Simulation summary

Q: What does PET-OMAD-S+D3(BJ) (machine-learned potential) give for PbBrI [R-3m] (+2% (0001) biaxial strain) (remark: without LO-TO splitting)?
A: The top zone-centre optical mode is 129 1/cm.

Task: estimate the r²SCAN result for CsAlC2S6 [R-3] (remark: without LO-TO splitting).
Answer: top zone-centre optical mode 904 1/cm

Task: estimate the PBEsol result for Ce2PdZnO6 [R-3] (remark: without LO-TO splitting).
Answer: top zone-centre optical mode 531 1/cm

Q: What does PET-OMAD-S (machine-learned potential) give for ordered Cd0.25Zn0.75S [R3m] (under 3 GPa) (remark: without LO-TO splitting)?
A: The top zone-centre optical mode is 362 1/cm.

Task: estimate the PET-OMat-S (machine-learned potential) result for CsRbH2Br4 [I422] (remark: without LO-TO splitting).
Answer: top zone-centre optical mode 903 1/cm

Q: What does PBEsol give for MgB2C2 [Pnnm] (under 5 GPa) (remark: without LO-TO splitting)?
A: The top zone-centre optical mode is 1180 1/cm.

Task: estimate the HISS result for IrAgCu2 [P4/mmm] (remark: without LO-TO splitting).
Answer: top zone-centre optical mode 218 1/cm

Task: estimate the PBEsol result for Sr5MgO6 [C2/m] (+1% (100) biaxial strain) (remark: without LO-TO splitting).
Answer: top zone-centre optical mode 446 1/cm

Task: estimate the r²SCAN result for Ca3BN3 [P4/mmm] (remark: without LO-TO splitting).
Answer: top zone-centre optical mode 1724 1/cm

Q: What does PET-OMat-S (machine-learned potential) give for Nb3Ni2 [I4/mmm] (at the lattice parameters of Nb3Pd2) (remark: without LO-TO splitting)?
A: The top zone-centre optical mode is 165 1/cm.

Task: estimate the PET-OMat-S (machine-learned potential) result for AgPbInS3 [Cm] (remark: without LO-TO splitting).
Answer: top zone-centre optical mode 289 1/cm

Q: What does PBEsol give for ScYIr4 [F-43m] (remark: without LO-TO splitting)?
A: The top zone-centre optical mode is 243 1/cm.